Simulation summary

When trigonal MoGeSi (P3₂12) is calculated with r2SCAN meta-GGA, the shear modulus is 140 GPa and the Young's modulus is 340 GPa. When double perovskite WNiBa₂O₆ is calculated with r²SCAN+U, with HSE06's ε∞, the highest vibration at Γ, with the longitudinal shift is 814 cm⁻¹ and the width of negative permittivity between 30 and 330 cm⁻¹ is 46 cm⁻¹. We ran r2SCAN meta-GGA on monoclinic Zn₃TlRbO₄ (C2) and found that its volume is 15.6 Å³ per atom. When GaPa3N6 (Cmc21) is calculated with r²SCANh, the electronic permittivity is 8.48, the lowest optical vibration at Γ is 72 cm⁻¹ and the highest vibration at Γ, with the longitudinal shift is 738 cm⁻¹. When trigonal Zn₂BeNi₃ (P3̄m1) is calculated with r2SCAN meta-GGA, the volume is 10.8 Å³ per atom. We ran DFT (PBEsol) on tetragonal CdAg₃Pd₄ (I4/mmm) and found that its shear modulus is 42 GPa and its Young's modulus is 115 GPa. We ran r²SCAN+rVV10 on the (101̄1) rhombohedral Re₂B₃ surface (R3̄m) and found that its work function is 4.94 eV. We ran r2SCAN meta-GGA on La2IrO6 (P21/c) (remark: without scattering by spins) and found that its lattice thermal conductivity along a at 300 K by the Boltzmann equation in r2SCAN is 2.79 W/(m K), its lattice thermal conductivity along b at 300 K by the Boltzmann equation in r2SCAN is 3.59 W/(m K), its lattice thermal conductivity along c at 300 K by the Boltzmann equation in r2SCAN is 2.86 W/(m K), its mean lattice thermal conductivity with one isotope of each element at 300 K by the Boltzmann equation in r2SCAN is 3.08 W/(m K) and its lattice thermal conductivity in its best direction at 300 K by the Boltzmann equation in r2SCAN is 3.59 W/(m K). We ran r2SCAN meta-GGA on orthorhombic Ta₄SrO₈ (Pmm2) and found that its volume is 12.5 Å³ per atom. When triclinic Ga₁₈CdP₁₈S (P1) is calculated with r²SCANh, the calculated band gap with spin-orbit coupling is 2.30 eV, the density is 4.19 g/cm³ and the energy above competing phases is 22 meV/atom. When hexagonal ScS (P6₃/mmc) (spin-orbit: if heavy) is calculated with anisotropic Eliashberg theory in r²SCAN, the superconducting temperature by anisotropic Eliashberg theory in r2SCAN, with any correction for spin-orbit coupling is 2.7 K. We ran r²SCAN+rVV10 on trigonal Nb₂TiTe₆ (P3̄1m) and found that its density is 6.78 g/cm³, its energy above competing phases is 33 meV/atom, its cohesive energy is 4.30 eV/atom and its states at Fermi level is 0.66 per eV per atom. When orthorhombic SnAu₃ (Pmmn) is calculated with r²SCAN+rVV10, the net magnetic moment is 0.00 μB per atom. When BaAl2Ge2 (I4/mmm) is calculated with DFT (PBEsol), the bulk modulus is 50 GPa. We ran r2SCAN meta-GGA on the (101̄1) rhombohedral Ti₄Zn₃N₇ surface (R3) and found that its surface energy is 1.65 J/m². When the (112) surface of YHf2N3 (I4/mmm) is calculated with r2SCAN meta-GGA, the work function is 2.16 eV.